First-principles data

According to transition-state theory on r2SCAN+rVV10, (dimethylamino)trimethylsilane adsorbed on W(110) with a (2×1) overlayer of 0.5 ML O in threefold hollow sites (lateral cell area: 1.13 nm²) (remark: not checked against measurements) has a molecular desorption activation energy from the local Arrhenius slope at 250 °C of 0.75 eV, a lg(A/s⁻¹) for desorption of the undissociated molecule, T = 250 °C of 17.8, a log10[k_des,mol (s⁻¹)] at 150 °C of 8.9, a log10[k_des,mol (s⁻¹)] at 250 °C of 10.6, a log10[k_des,mol (s⁻¹)] at 350 °C of 11.7 and a log10[k_des,mol (s⁻¹)] at 450 °C of 12.5.
According to transition-state theory on ωB97M-V//r2SCAN+rVV10, (cyclopentadienyl)tris(dimethylamido)hafnium adsorbed on a full inhibitor layer of acetic acid (bound by AcOH + OH* → C2H3O2* + H2O; 6.7 per nm²) on amorphous HfO2 with 6.7 OH per nm² (1.19 nm² cell) (remark: not checked against measurements; one patch of a glass that a learned potential made; with estimated vibrations) has a molecular desorption activation energy from the local Arrhenius slope at 250 °C of 0.99 eV, a log10[k_des,mol (s⁻¹)] at 150 °C of 7.3, a log10[k_des,mol (s⁻¹)] at 250 °C of 9.6 and a log10[k_des,mol (s⁻¹)] at 350 °C of 11.1.
At the transition-state theory on rev-vdW-DF2//r2SCAN+rVV10 level, tricarbonyl(trimethylenemethane)ruthenium adsorbed on a-Al2O3 (F coverage: 7.2 nm⁻²) (lateral cell area: 1.11 nm²) (remark: not checked against measurements; one patch of a glass that a learned potential made; the slab has a lower form) shows a molecular desorption activation energy from the local Arrhenius slope at 250 °C of 0.85 eV, a log10[k_des,mol (s⁻¹)] at 150 °C of 7.6, a log10[k_des,mol (s⁻¹)] at 250 °C of 9.6, a log10[k_des,mol (s⁻¹)] at 350 °C of 10.9 and a log10[k_des,mol (s⁻¹)] at 450 °C of 11.8.
According to transition-state theory on HSE06-D3(BJ)//r2SCAN+rVV10, SiH4 adsorbed on bare Si0.5Ge0.5(100) in the p(2×2) buckled-dimer reconstruction (lateral cell area: 1.22 nm²) (remark: not checked against measurements; one random arrangement of the alloy) has a molecular desorption activation energy from the local Arrhenius slope at 250 °C of 0.47 eV, a log10[k_des,mol (s⁻¹)] at 150 °C of 9.1, a log10[k_des,mol (s⁻¹)] at 250 °C of 10.2, a log10[k_des,mol (s⁻¹)] at 350 °C of 11.0 and a log10[k_des,mol (s⁻¹)] at 450 °C of 11.5.
According to transition-state theory on r2SCAN+rVV10, dicarbonyl(methylcyclopentadienyl)(nitrosyl)molybdenum adsorbed on a full inhibitor layer of acetic acid (bound by AcOH + NH2* → C2H3O2* + NH3; 4.3 per nm²) on amorphous Si3N4, surface groups: 4.3 NH2/nm² + 4.3 NH/nm² (lateral cell area: 1.16 nm²) (remark: not checked against measurements; one patch of a glass that a learned potential made; the slab has a lower form; with estimated vibrations) has a molecular desorption activation energy from the local Arrhenius slope at 250 °C of 0.77 eV, a lg(A/s⁻¹) for desorption of the undissociated molecule, T = 250 °C of 17.9, a log10[k_des,mol (s⁻¹)] at 150 °C of 8.7, a log10[k_des,mol (s⁻¹)] at 250 °C of 10.5 and a log10[k_des,mol (s⁻¹)] at 350 °C of 11.6.
At the transition-state theory on r2SCAN+rVV10 level, N,N-dimethylaniline adsorbed on methylated a-SiO2 slab modeling SiOCH, bearing 2.8 Si-CH3 groups and 1.4 OH groups per nm² (lateral cell area: 1.45 nm²) (remark: not checked against measurements; one patch of a glass that a learned potential made; the slab may have a lower form) shows a molecular desorption activation energy from the local Arrhenius slope at 250 °C of 0.79 eV, a lg(A/s⁻¹) for desorption of the undissociated molecule, T = 250 °C of 18.3, a log10[k_des,mol (s⁻¹)] at 150 °C of 8.9, a log10[k_des,mol (s⁻¹)] at 250 °C of 10.7, a log10[k_des,mol (s⁻¹)] at 350 °C of 11.9 and a log10[k_des,mol (s⁻¹)] at 450 °C of 12.8.
At the transition-state theory on HSE06-D3(BJ)//r2SCAN+rVV10 level, tricarbonyl(trimethylenemethane)ruthenium adsorbed on a full inhibitor layer of (dimethylamino)trimethylsilane (bound by SiMe3(NMe2) + H* → SiC3H9* + C2H7N; 2.7 per nm²), less one molecule per cell, on a-WO3 surface (4.1 OH nm⁻²) representing the native oxide of tungsten (lateral cell area: 1.46 nm²) (remark: not checked against measurements; one patch of a glass that a learned potential made; with estimated vibrations) shows a molecular desorption activation energy from the local Arrhenius slope at 250 °C of 0.70 eV, a log10[k_des,mol (s⁻¹)] at 150 °C of 9.2, a log10[k_des,mol (s⁻¹)] at 250 °C of 10.8 and a log10[k_des,mol (s⁻¹)] at 350 °C of 11.9.
At the transition-state theory on r2SCAN+rVV10 level, RuO4 adsorbed on (0001)-oriented 4H-SiC whose topmost Si atoms each carry one OH (lateral cell area: 0.98 nm²) (remark: not checked against measurements; an electron probably moves on adsorption; on the hexagonally stacked one of this polytype's two terraces) shows a molecular desorption activation energy from the local Arrhenius slope at 250 °C of 0.28 eV, a lg(A/s⁻¹) for desorption of the undissociated molecule, T = 250 °C of 15.2, a log10[k_des,mol (s⁻¹)] at 150 °C of 11.8, a log10[k_des,mol (s⁻¹)] at 250 °C of 12.4, a log10[k_des,mol (s⁻¹)] at 350 °C of 12.9 and a log10[k_des,mol (s⁻¹)] at 450 °C of 13.1.
According to transition-state theory on optB88-vdW//r2SCAN+rVV10, tetrakis(dimethylamido)hafnium adsorbed on a full inhibitor layer of aniline (bound by aniline + OH* → C6H6N* + H2O; 3.8 per nm²), less one molecule per cell, on amorphous-like RuO2 layer on Ru(0001) with 3.8 surface OH per nm² (modelling Ru's native oxide) (lateral cell area: 1.57 nm²) (remark: not checked against measurements; its electronic state is in doubt; one patch of a glass that a learned potential made; with estimated vibrations) has a molecular desorption activation energy from the local Arrhenius slope at 250 °C of 1.17 eV, a log10[k_des,mol (s⁻¹)] at 150 °C of 5.2, a log10[k_des,mol (s⁻¹)] at 250 °C of 7.9 and a log10[k_des,mol (s⁻¹)] at 350 °C of 9.6.
According to transition-state theory on r2SCAN+rVV10, octylphosphonic acid adsorbed on bare Cu(111) (1.48 nm² cell) (remark: crowded by its periodic images) has a molecular desorption activation energy from the local Arrhenius slope at 250 °C of 1.84 eV, a lg(A/s⁻¹) for desorption of the undissociated molecule, T = 250 °C of 20.1, a log10[k_des,mol (s⁻¹)] at 150 °C of -1.8, a log10[k_des,mol (s⁻¹)] at 250 °C of 2.4, a log10[k_des,mol (s⁻¹)] at 350 °C of 5.3 and a log10[k_des,mol (s⁻¹)] at 450 °C of 7.3.
According to transition-state theory on HSE06-D3(BJ)//r2SCAN+rVV10, ethanol adsorbed on amorphous Ta2O5 with 4.7 OH per nm² (1.27 nm² cell) (remark: not checked against measurements; one patch of a glass that a learned potential made; the slab has a lower form) has a molecular desorption activation energy from the local Arrhenius slope at 250 °C of 1.03 eV, a log10[k_des,mol (s⁻¹)] at 150 °C of 4.8, a log10[k_des,mol (s⁻¹)] at 250 °C of 7.2, a log10[k_des,mol (s⁻¹)] at 350 °C of 8.8 and a log10[k_des,mol (s⁻¹)] at 450 °C of 9.9.
At the transition-state theory on r2SCAN+rVV10 level, HfCl4 adsorbed on a full inhibitor layer of pentanenitrile (bound by BuCN → C5H8N* + ½ H2; 2.5 per nm²), less one molecule per cell, on clean Ru(0001) (lateral cell area: 1.57 nm²) (remark: not checked against measurements; with estimated vibrations) shows a molecular desorption activation energy from the local Arrhenius slope at 250 °C of 3.54 eV, a lg(A/s⁻¹) for desorption of the undissociated molecule, T = 250 °C of 17.6, a log10[k_des,mol (s⁻¹)] at 150 °C of -24.6, a log10[k_des,mol (s⁻¹)] at 250 °C of -16.5 and a log10[k_des,mol (s⁻¹)] at 350 °C of -11.0.
According to transition-state theory on optB88-vdW//r2SCAN+rVV10, MoOCl4 adsorbed on a full inhibitor layer of ethanol (bound by EtOH → C2H5O* + ½ H2; 5.9 per nm²), less one molecule per cell, on clean Mo(110) (lateral cell area: 1.54 nm²) (remark: not checked against measurements; the adsorbed precursor is ionized, so this holds only at about one per cell; the reference layer relaxed to a lower form; with estimated vibrations) has a molecular desorption activation energy from the local Arrhenius slope at 400 °C of 2.58 eV, a log10[k_des,mol (s⁻¹)] at 250 °C of -8.3, a log10[k_des,mol (s⁻¹)] at 400 °C of -2.7 and a log10[k_des,mol (s⁻¹)] at 550 °C of 0.8.
According to transition-state theory on rev-vdW-DF2//r2SCAN+rVV10, aniline adsorbed on clean Ta(110) (lateral cell area: 1.23 nm²) (remark: this method missed its lab check on desorption) has a molecular desorption activation energy from the local Arrhenius slope at 250 °C of 3.20 eV, a log10[k_des,mol (s⁻¹)] at 150 °C of -18.7, a log10[k_des,mol (s⁻¹)] at 250 °C of -11.4, a log10[k_des,mol (s⁻¹)] at 350 °C of -6.5 and a log10[k_des,mol (s⁻¹)] at 450 °C of -2.9.
At the transition-state theory on optB88-vdW//r2SCAN+rVV10 level, butanal adsorbed on AlN(0001), with NH2 on three in four of the top Al atoms and NH3 on the rest (1.00 nm² cell) (remark: not checked against measurements; a lower, reacted state exists; the polar slab has an unscreened field) shows a molecular desorption activation energy from the local Arrhenius slope at 250 °C of 0.47 eV, a log10[k_des,mol (s⁻¹)] at 150 °C of 10.8, a log10[k_des,mol (s⁻¹)] at 250 °C of 11.9, a log10[k_des,mol (s⁻¹)] at 350 °C of 12.6 and a log10[k_des,mol (s⁻¹)] at 450 °C of 13.1.
According to transition-state theory on optB88-vdW//r2SCAN+rVV10, aniline adsorbed on hydroxylated w-ZnO(0001) with 5.6 bridging OH nm⁻² (lateral cell area: 1.08 nm²) (remark: not checked against measurements; includes a rearrangement of the surface; the polar slab has an unscreened field) has a molecular desorption activation energy from the local Arrhenius slope at 250 °C of 1.46 eV, a log10[k_des,mol (s⁻¹)] at 150 °C of 1.0, a log10[k_des,mol (s⁻¹)] at 250 °C of 4.4, a log10[k_des,mol (s⁻¹)] at 350 °C of 6.6 and a log10[k_des,mol (s⁻¹)] at 450 °C of 8.2.